{"compound": "TaSe4", "space_group": "P4/mcc", "method": "DFT-r2SCAN", "Δa/a0 in percent at a ΔV/V0 of 1%": 0.34, "percent c-axis strain at 1% volumetric strain": 0.32}
{"compound": "monoclinic NaSbS2", "space_group": "C2/c", "method": "HSE06 + SOC", "Seebeck coefficient α (undoped, direction of maximum σ, T = 900 K) [μV K⁻¹]": -120, "undoped Seebeck coefficient along the second-best conducting direction at 900 K [μV K⁻¹]": -211, "S (undoped, third-best conducting axis, 900 K) [μV K⁻¹]": 771}
{"compound": "TaTiO4", "space_group": "I41md", "method": "r²SCAN+U", "rms thermal displacement of Ti atoms parallel to c at 298 K [Å]": 0.061, "rms thermal displacement of Ti atoms normal to the c axis at 298 K [Å]": 0.067, "rms thermal displacement of Ta atoms parallel to c at 298 K [Å]": 0.060, "rms thermal displacement of Ta atoms normal to the c axis at 298 K [Å]": 0.064, "rms thermal displacement of O atoms parallel to c at 298 K [Å]": 0.069, "rms thermal displacement of O atoms normal to the c axis at 298 K [Å]": 0.076}
{"compound": "SnNa4Se4", "space_group": "P-421c", "method": "r²SCAN and r²SCAN+rVV10", "low-frequency dielectric constant": 8.2}